First-principles data

When ZnO:Zr (P6₃mc) with [Zr] = 8.8×10²⁰ cm⁻³ (2.08% of Zn sites) (periodic array of neutral dopants, at the undoped r2SCAN lattice, no spin-orbit coupling) is calculated with LAK on r2SCAN geometries (remark: not checked against measurements), the mean energy of the Zr d level in the conduction band relative to the VBM is 4.21 eV, the E_bottom(Zr d level in CB) − EV is 4.10 eV, the upper edge of the Zr d level in the conduction band relative to the VBM is 4.26 eV, the occupancy of the Zr d level in the conduction band is 0.0 % and the Zr weight (Zr d level in CB) is 67 %.